Simulation summary

r2SCAN run on manganese iron hafnium nitride (MnFeHfN3) (space group Imm2) finished: energy of formation = -0.9 eV/atom
r2SCAN run on barium silver phosphide (BaAg3P) (space group P3) finished: energy of formation = -0.5 eV/atom
r2SCAN run on gallium tin oxide (Ga2Sn2O5) (space group P2_1/c) finished: energy of formation = -1.7 eV/atom
r2SCAN+rVV10 run on aluminum tungsten oxide (AlWO5) (space group P-3) finished: energy of formation = -2.5 eV/atom